According to PBEsol, Pb substituting for In in Y4InSnC2 [P-6m2] (1 in 4) has a density of electronic states g(E) within roughly 0.4 eV on either side of the Fermi level of 0.528 states/eV per atom.

At the PBEsol level, Ge_Sb in HgSbP [P3m1, trigonal] (substitution level 1/9) shows a density of electronic states g(E) within roughly 0.4 eV on either side of the Fermi level of 0.322 states/eV per atom.

According to rev-vdW-DF2, Sn5Ag [Fmmm, orthorhombic] has a density of electronic states g(E) within roughly 0.4 eV on either side of the Fermi level of 0.438 states/eV per atom.

At the r2SCAN+rVV10 level, O substituting for B in NiB [Cmcm] (12.5% O) shows a density of electronic states g(E) within roughly 0.4 eV on either side of the Fermi level of 0.362 states/eV per atom.

According to r2SCAN, Sn_Ga (12-fold site) in Ga5IrZr3 [P31m, trigonal] (substitution level 1/15) has a density of electronic states g(E) within roughly 0.4 eV on either side of the Fermi level of 0.457 states/eV per atom.

At the r2SCAN level, MnSc5Mg3Si6 [C2/m, monoclinic] (large pair separation) shows a density of electronic states g(E) within roughly 0.4 eV on either side of the Fermi level of 0.384 states/eV per atom, a near-EF spin polarization of 8.16 %, a total magnetization of the cell of 7.641 μB, a maximum spin magnetic moment on a single atom of 4.052 μB and a pair interaction energy (negative = attractive) of -0.194 eV.

According to PBEsol, VW2Ge3Si3 [I4mm] has a density of electronic states g(E) within roughly 0.4 eV on either side of the Fermi level of 0.286 states/eV per atom.

At the SCAN+rVV10 level, PtMoHf2Si2 [Pmc2_1, orthorhombic] shows a density of electronic states g(E) within roughly 0.4 eV on either side of the Fermi level of 0.627 states/eV per atom.

At the optB86b-vdW level, La_Ba in Rh3BaGe2 [P6/mmm, hexagonal] (substitution level 1/6) shows a density of electronic states g(E) within roughly 0.4 eV on either side of the Fermi level of 0.356 states/eV per atom.

According to r2SCAN, Sn_i (q = 0) in Sn3CuRh4La2 [P-4m2, tetragonal] (supercell size: 30 atoms) has a density of electronic states g(E) within roughly 0.4 eV on either side of the Fermi level of 0.536 states/eV per atom.

At the TM level, Ru_Hf (q = 0) in InRhRuHf [F-43m, cubic] (supercell size: 32 atoms) (remark: doubtful: the average over energy may be far from the value at the Fermi level itself, and can even change the other way) shows a density of electronic states g(E) within roughly 0.4 eV on either side of the Fermi level of 0.395 states/eV per atom.

According to HSE03, Cu3Cd2Si [P6_3/mmc, hexagonal] (remark: doubtful) has a density of electronic states g(E) within roughly 0.4 eV on either side of the Fermi level of 0.183 states/eV per atom.

At the vdW-DF level, FeNbGe [Pnma, orthorhombic] shows a density of electronic states g(E) within roughly 0.4 eV on either side of the Fermi level of 0.782 states/eV per atom.

According to vdW-DF3-opt1, Ir8V [I4/mmm, tetragonal] has a density of electronic states g(E) within roughly 0.4 eV on either side of the Fermi level of 0.899 states/eV per atom.

At the MS0 level, V_Ga (q = 0) (site 1 of 4) in ordered In0.2Ga0.8P0.4Sb0.6 [R3m, rhombohedral] (supercell size: 30 atoms) shows a density of electronic states g(E) within roughly 0.4 eV on either side of the Fermi level of 0.246 states/eV per atom.

According to r2SCAN+rVV10, Al2Co3Mo [P4/mmm, tetragonal] has a density of electronic states g(E) within roughly 0.4 eV on either side of the Fermi level of 0.498 states/eV per atom.

According to PBEsol, V_Mn (q = 0) in GaZn5Mn2 [Pbam, orthorhombic] (supercell size: 32 atoms) has a density of electronic states g(E) within roughly 0.4 eV on either side of the Fermi level of 0.481 states/eV per atom, a near-EF spin polarization of -12.48 %, a total magnetization of the cell of 16.43 μB and a maximum spin magnetic moment on a single atom of 2.835 μB.

At the PBEsol level, Pd_i (q = 0) in Pd5YCaSi2 [P4/mmm, tetragonal] (supercell size: 36 atoms) shows a density of electronic states g(E) within roughly 0.4 eV on either side of the Fermi level of 0.426 states/eV per atom.

At the HSE06 level, V_In (q = 0) in Ga2In3Ba3 [P6_3/mmc, hexagonal] (supercell size: 32 atoms) shows a density of electronic states g(E) within roughly 0.4 eV on either side of the Fermi level of 0.423 states/eV per atom.

At the HSE06 level, Y5Bi4S [I4/m] shows a density of electronic states g(E) within roughly 0.4 eV on either side of the Fermi level of 0.221 states/eV per atom.

According to optPBE-vdW, Pb_Mo in MoN [P3m1, trigonal] (substitution level 1/18) has a density of electronic states g(E) within roughly 0.4 eV on either side of the Fermi level of 0.541 states/eV per atom.

At the r2SCAN level, V_Mn (q = 0) in brownmillerite-type GaMnSr2O5 (supercell size: 36 atoms) shows a density of electronic states g(E) within roughly 0.4 eV on either side of the Fermi level of 0.101 states/eV per atom, a near-EF spin polarization of 96.07 %, a total magnetization of the cell of 9 μB and a maximum spin magnetic moment on a single atom of 2.639 μB.

According to HSEsol, Mo substituting for Cr in CaCr2B6 [Immm] (1 in 6) has a density of electronic states g(E) within roughly 0.4 eV on either side of the Fermi level of 0.309 states/eV per atom.

According to AM05, Ga substituting for Cu in Ti2Pt2NiCuAl2 [P-4m2] (1 in 4) has a density of electronic states g(E) within roughly 0.4 eV on either side of the Fermi level of 0.604 states/eV per atom.

According to r2SCAN, a neutral Y vacancy (next to 3 Sn, 3 Te and 2 Y) in Y10Sn3Te3 [P-62m] (32-atom cell) has a density of electronic states g(E) within roughly 0.4 eV on either side of the Fermi level of 0.676 states/eV per atom.

According to r2SCAN, Al3NiNb2 [R-3m, rhombohedral] has a density of electronic states g(E) within roughly 0.4 eV on either side of the Fermi level of 0.582 states/eV per atom.

At the r2SCAN+SOC level, Ba2Au4Ga3Sn [P-4m2] shows a density of electronic states g(E) within roughly 0.4 eV on either side of the Fermi level of 0.447 states/eV per atom.

At the r2SCAN level, Pb substituting for Ge (site 2 of 2) in SrCaRh2Ge2 [P4mm] (25% Pb) shows a density of electronic states g(E) within roughly 0.4 eV on either side of the Fermi level of 0.590 states/eV per atom.

At the HSE06+D3(BJ) level, ordered PtS1.5Se0.25Te0.25 [P3m1, trigonal] shows a density of electronic states g(E) within roughly 0.4 eV on either side of the Fermi level of 0.085 states/eV per atom.

According to LDA, O_i (q = 0) in Co3Fe [I4/mmm, tetragonal] (supercell size: 32 atoms) has a density of electronic states g(E) within roughly 0.4 eV on either side of the Fermi level of 1.488 states/eV per atom, a near-EF spin polarization of -2.78 % and a maximum spin magnetic moment on a single atom of 2.415 μB.

According to PBEsol, MoSi2 [Pnma] has a density of electronic states g(E) within roughly 0.4 eV on either side of the Fermi level of 0.111 states/eV per atom.

According to r2SCAN-L, P_S (3-fold site) in Ag2V3SbS6 [P31m, trigonal] (substitution level 1/18) has a density of electronic states g(E) within roughly 0.4 eV on either side of the Fermi level of 0.610 states/eV per atom.